Calculated properties

rhombohedral SrMgAg<sub>2</sub> [#166] by r²SCAN → Mg–Ag nearest-neighbor distance 2.80 angstrom, Sr–Ag nearest-neighbor distance 3.21 angstrom
tetragonal Rb<sub>2</sub>K<sub>2</sub>OI<sub>2</sub> [#139] by r2SCAN+rVV10 → electron effective mass in the ab plane 0.35 mₑ, m<sub>e</sub>*[001] 0.38 mₑ
TlBiCoCl6 [P312] by r2SCAN+U+rVV10 → computed energy gap 2.73 eV
tetragonal Cs<sub>2</sub>RbMn<sub>2</sub>Br<sub>7</sub> [#139] by r2SCAN+U+rVV10 → heat of formation -1.68 eV per atom